DFT results

harmonic transition-state theory on rev-vdW-DF2 predicts that the reaction Rh(cyclo[CCH2CH2CHCHCH2CH2CH])(acac)* → Rh(acac)* + cyclo[CCH2CH2CHCHCH2CH2CH]* on Rh(211) (acac: acetylacetonate) (remark: this method missed its lab check on barriers; an adsorbate's ring lies on the surface, and has nearly left its metal) has a log10(k1/s⁻¹), forward step, T = 200 °C of 11.8, a log10(k1/s⁻¹), forward step, T = 300 °C of 11.9 and a log10(k1/s⁻¹), forward step, T = 400 °C of 12.0.

harmonic transition-state theory on rev-vdW-DF2 predicts that the reaction Mo((CH3)3CN)2(N(CH3)2)2* → Mo((CH3)3CN)(N(CH3)2)2* + (CH3)3CN* on Mo(321) precovered with 7.8 H per nm² (1.67 nm² cell) (remark: this method missed its lab check on clean surfaces' barriers; may be too fast, as any rise to the separated fragments isn't counted) has a log10(k1/s⁻¹), forward step, T = 200 °C of 11.1, a log10(k1/s⁻¹), forward step, T = 300 °C of 11.5, a log10(k1/s⁻¹), forward step, T = 400 °C of 11.7 and a log10 γ (reaction probability per gas-phase collision with the surface, no blocking by the layer, 300 °C) of 0.0.

harmonic transition-state theory on rev-vdW-DF2 predicts that the reaction H2O* → OH* + H* on Ru(0001) precovered with 2.5 acac per nm² (1.59 nm² cell, acac: acetylacetonate) (remark: this method missed its lab check on clean surfaces' barriers) has a log10(k1/s⁻¹), forward step, T = 200 °C of 2.0, a log10(k1/s⁻¹), forward step, T = 300 °C of 4.0, a log10(k1/s⁻¹), forward step, T = 400 °C of 5.4 and a log10 of the backward rate constant in site⁻¹ s⁻¹ at 300 °C and unit coverages of 2.9.

harmonic transition-state theory on optB88-vdW//rev-vdW-DF2 gives the reaction Ir(C2H4)2(Cp)* → Ir(C2H4)(Cp)* + C2H4* on Ir(111) precovered with 5.6 CO per nm² (1.61 nm² cell) (remark: the same calculation in rev-vdW-DF2 missed its lab check on clean surfaces' barriers; DFT didn't follow the whole path; may be too fast, as any rise to the separated fragments isn't counted) a log10(k1/s⁻¹), forward step, T = 200 °C of -3.0, a log10(k1/s⁻¹), forward step, T = 300 °C of -0.4, a log10(k1/s⁻¹), forward step, T = 400 °C of 1.4 and a log10 γ (reaction probability per gas-phase collision with the surface, no blocking by the layer, 300 °C) of -9.1.

harmonic transition-state theory on rev-vdW-DF2 predicts that the reaction Ni(dmap)2* + H* → Ni(dmap)* + Hdmap* on Ni/Si-terminated NiSi(111) (Hdmap: 1-dimethylamino-2-propanol, dmap: 1-dimethylamino-2-propoxide) (remark: this method missed its lab check on barriers; the saddle is only one stage's, and another may be higher; the barrier may be far too high, as the path may not begin at the reactant's lowest pose; DFT didn't follow the whole path) has a log10 of the forward rate constant in site⁻¹ s⁻¹ at 200 °C and unit coverages of -21.0, a log10 of the forward rate constant in site⁻¹ s⁻¹ at 300 °C and unit coverages of -15.2 and a log10 of the forward rate constant in site⁻¹ s⁻¹ at 400 °C and unit coverages of -11.1.

harmonic transition-state theory on optB88-vdW//rev-vdW-DF2 predicts that *AlH2Cl → *AlH2 + *Cl on the Al/Ru-terminated RuAl(110) facet (remark: the same calculation in rev-vdW-DF2 missed its lab check on barriers) has a log10(k1/s⁻¹), forward step, T = 200 °C of 1.8, a log10(k1/s⁻¹), forward step, T = 300 °C of 3.6, a log10(k1/s⁻¹), forward step, T = 400 °C of 4.9, a log10 of the backward rate constant in site⁻¹ s⁻¹ at 300 °C and unit coverages of 10.9 and a log10 of the reactive uptake coefficient per gas-surface collision at T = 300 °C of 0.0.

harmonic transition-state theory on optB88-vdW//rev-vdW-DF2 predicts that the elementary step NH3* → NH2* + H* on the Al/Cu-terminated θ-CuAl2(101) surface (remark: the same calculation in rev-vdW-DF2 missed its lab check on barriers) has a log10(k1/s⁻¹), forward step, T = 200 °C of 4.9, a log10(k1/s⁻¹), forward step, T = 300 °C of 6.2, a log10(k1/s⁻¹), forward step, T = 400 °C of 7.2, a log10 of the backward rate constant in site⁻¹ s⁻¹ at 300 °C and unit coverages of 2.4 and a log10 of the reactive uptake coefficient per gas-surface collision at T = 300 °C of -2.6.